Simulation summary

Task: estimate the HSE06 result for B on Si's site in alpha-quartz SiO2 [P3221] (charge 0, spin 1/2, about C1 symmetry, nucleus: O with 2 Si at 1.60 to 1.62 Å, 2.59 Å from the atom with the most spin).
Answer: oxygen-17 hyperfine interaction tensor eigenvalue closest to zero 5.84 MHz, ¹⁷O principal hyperfine coupling constant (middle by magnitude) 5.88 MHz, principal component of A(¹⁷O) with the largest absolute value -20.0 MHz and core spin-polarisation contribution to A_iso(¹⁷O) 6.90 MHz

Task: estimate the HSE06 result for a vacancy on the hafnium sublattice (VHf) in monoclinic HfO2 [P21/c, #14] (charge +1, spin 1/2, about C1 symmetry, nucleus: O with 2 O at 1.41 to 1.43 Å and 1 Hf at 2.68 Å, part of the defect, 3.16 Å from the atom with the most spin) (remark: a lower, rearranged state exists; the state is in doubt).
Answer: oxygen-17 hyperfine interaction tensor eigenvalue closest to zero -1.89 MHz, ¹⁷O principal hyperfine coupling constant (middle by magnitude) -2.19 MHz, principal component of A(¹⁷O) with the largest absolute value -3.43 MHz and core spin-polarisation contribution to A_iso(¹⁷O) 0.22 MHz

Q: What does HSE06 give for nitrogen incorporated on the oxygen sublattice neighboring a vacancy on the oxygen sublattice (NO–VO) in α-Al2O3 (charge +2, spin 1/2, about C1 symmetry, nucleus: O with 4 Al at 1.83 to 2.03 Å, 2.78 Å from the atom with the most spin)?
A: The oxygen-17 hyperfine interaction tensor eigenvalue closest to zero is -3.97 MHz, the ¹⁷O principal hyperfine coupling constant (middle by magnitude) is -4.01 MHz, the principal component of A(¹⁷O) with the largest absolute value is -20.0 MHz and the core spin-polarisation contribution to A_iso(¹⁷O) is 4.08 MHz.